Simulation summary

rev-vdW-DF2 run on cyclo[C(CHCH)CHCHCHCH]* → cyclo[C(CCH)CHCHCHCH]* + H* on Mo(110) (remark: this method missed its lab check) finished: activation barrier from the adsorbed reactant = 0.58 eV
B3LYP-D4/C-PCM run on aqueous cleavage of the Si-O bond of SiF-O at a corner of the cage Si4O6, whose other corners bear H (a cluster model of SiO2) by HF with H3O⁺, reactants plus 3 explicit H2O, preformed etchant complex conc. 1 M, associative mechanism (remark: this method missed its lab check) finished: Gibbs energy rise at 25 °C (between the two points that set ωB97M-V's barrier) = 38.1 kJ/mol